First-principles data

Compound & Space group & System & Functional & Remark & Result \\
\hline
tantalum hemicarbide & No. 164 & vacancy-mediated Ir diffusion, on the Ta sublattice, in a pair with one Ta vacancy & optB86b-vdW on r²SCAN geometries & not checked against measurements; activation energies built on it missed their lab check & in-plane migration barrier, (001) plane 2.68 eV; upper bound on the migration barrier for three-dimensional diffusion 3.41 eV; E$_{saddle}$,max (solute hops) − E$_{min}$ (solute–vacancy pair) 2.58 eV \\
clean (10$\bar{1}$0) facet of AlN & - & ordered monolayer of the carboxylic acid C13H26O2 (R-COOH → RCOO* + H*, R = dodecyl, H* on a surface anion), 4.32 molecules/nm², 2 per cell & r²SCAN+rVV10 on rev-vdW-DF2 geometries & this kind of calculation missed its lab check; such changes were mostly too negative & work function change upon coating (vacuum level shift, no band bending) -0.49 eV \\
hydroxylated (0001) surface of α-Al$_{2}$O$_{3}$ with a bridging OH density of 15.3 nm⁻² & - & C atom (in C4H10AlO; bonded to 2 H, O and C) of the adsorbed product of the step O-AlEt2* + H2O2 → O-AlEt(OEt)* + H2O (earlier: AlEt3 monomer binds at O-H and loses Et as C2H6), adsorbed at a surface density of 0.73 × 10¹⁴ per cm² & r²SCAN+rVV10 & the product may have lower forms & C–H bond length 1.10 angstrom; C–O bond length 1.41 angstrom; d_C-C 1.52 angstrom; z coordinate relative to the highest non-hydrogen atom of the slab without adsorbate 3.4 angstrom \\
amorphous indium gallium zinc oxide with an atomic ratio of In:Ga:Zn = 2:1:3 & - & O atom (bonded to 2 In and 1 Zn; to 3 In and 1 Zn without the defect; 3.09 Å from the defect) at interstitial H (charge -1; as H on metal; nearest metals Zn at 1.7 Å, In at 1.9 Å, Zn at 2.9 Å, Zn at 3.4 Å and Ga at 3.5 Å) & LAK on r²SCAN geometries & such values missed their lab check; a learned potential made the glass; usually not the lowest form at this charge; includes a lasting rearrangement of the glass & ¹⁷O C_Q 3.32 MHz \\
hafnium & No. 194 & $\mathrm{F_{i}}$ center, most favorable site, F 6-fold coordinated to Hf, μ_F referenced to HF consumed and H$_{2}$ formed & r²SCAN+rVV10 on rescaled r²SCAN geometries & not checked against measurements & solution energy without ZPE correction -1.20 eV; dissolution energy with r2SCAN zero-point correction -1.27 eV \\
substrate-free HfO$_{2}$ film with a thickness of 8 cation layers, cut parallel to the (101) plane of the polar Pca21 crystal & - & biaxially strained by -1.5%, bare surfaces, polar axis [001] & HSE06 on r²SCAN+rVV10 geometries & not checked against measurements; includes the effect of the field from its faces' net charge; it may have no barrier to the lower form; only metastable & (E$_{slab}$ − N·E$_{bulk}$)/(2A), with E$_{bulk}$ at the same strain as the slab 1.968 J/m²; energy difference ΔE relative to the undeformed monoclinic (P21/c) bulk crystal 637.3 meV per cation \\
aqueous conversion of [Ba(C5H7O2)(H2O)7]⁺ (distorted capped square antiprismatic, singlet, ligand bound by 2 carbonyl O) to [Ba(C5H7O2)(H2O)5]⁺ (pentagonal bipyramidal, singlet, ligand bound by 2 carbonyl O) & - & balanced by liquid water; ligand, in any protonation state: acetylacetonate & PBE0-D3(BJ)/SMD//B3LYP-D4 with no outer waters & not checked against measurements & Gibbs energy change under standard-state conditions at 25 °C -8.7 kJ/mol \\
ferroelectric Pca2_1 Hf$_{0.5}$Zr$_{0.5}$O$_{2}$(001) film sandwiched between Mo(110) electrodes under short-circuit conditions & - & film of 8 cation layers, cation-ordered alloy, lattice-matched bcc Mo, sharp interfaces and a single domain, cubic fluorite as the P = 0 reference, upward polarization, one extra H atom between bottom-counted cation planes 4 and 5, areal density (1/79) Å⁻², no net charge in the cell, plane numbering starting at the interface P points away from & r²SCAN+rVV10 & not checked against measurements & LDOS at E$_{F}$ (cation plane 7) 0.0099 per eV per cation; LDOS at E$_{F}$ (cation plane 8) 0.17 per eV per cation \\